Simulation summary

gaseous tantalum pentafluoride (TaF5), Ta atom (bonded to 5 F), isolated-molecule calculation; RPBE ΔSCF on r2SCAN+rVV10 geometries (remark: its lab check passed, but lacked some of these elements; its calibration, in a metal, may not carry over; less sure for a transition metal in a compound); Ta 4f7/2 binding energy (referenced to the vacuum level, calibrated to one measured line) 35.33 eV
carbon dangling bond with three silicon back bonds near the interface between SiO2 and the polar surfaces of 4H-SiC, 0.8 Å into the 4H-SiC from interface 2, the C face, (000-1), of 4H-SiC against SiO2, total charge 0, reaction: C-H + H′2 → C-H′ + HH′; HISS (remark: one path at one site in one model; the same calculation in HSE06 missed its lab check); initial-state energy relative to the isolated neutral passivated site and gas-phase H2 0.08 eV; E(TS) w.r.t. isolated passivated site (q = 0) + gas-phase H2 3.91 eV; E_final − [E(isolated neutral passivated site) + E(H2, gas)] 0.08 eV